Computed values

Crystal; Symmetry; measured; Method; Result
O₃₂Si₈SrZn₁₅(121) surface; P1; -; DFT (r2SCAN); surface energy γ 0.7 J m-2
AlGa₃P₄; P4̄3m; -; r2SCANh; formation energy from the elements -0.6 eV per atom
KO₁₂Sb₃Zn₄; R3; -; DFT (r2SCAN); formation energy from the elements -1.7 eV per atom
palladosilicide (Pd₂Si); -; formation enthalpy -240.2 kJ/mol; DFT (r2SCAN); formation energy from the elements -0.7 eV per atom